{"compound": "single-silanol-terminated (101) surface of α-cristobalite SiO2 with a hydroxyl density of 4.9 nm⁻²", "system": "etch step (*O)2SiF2 + CH3F(g) → (*O)SiF3 + *OCH3 (CH3F breaking the Si-O back bond; once the site has reacted with 1 HF), 1.63 nm² slab model", "method": "r²SCAN+rVV10", "E_HOMO − E_vac of the slab before reaction [eV]": -8.20, "lowest unoccupied level of the slab relative to the vacuum level before reaction [eV]": -1.59, "Δμ⊥ per cell (initial surface → TS, outward positive) [e Å]": 0.29}
{"compound": "H-saturated Si(001)-(2×1) surface", "system": "reaction GeH3(g) + H* → GeH4(g) (abstraction by a radical) at a surface Si atom, lateral cell size 2.36 nm²", "method": "r²SCAN+rVV10", "remark": "its k-points omit Γ, so the gap may be too wide", "E_HOMO − E_vac of the slab before the reaction step [eV]": -5.38, "slab LUMO energy relative to vacuum before the reaction step [eV]": -3.40, "energy of the slab's highest occupied state with respect to vacuum after reaction and desorption of any gaseous byproduct [eV]": -5.12}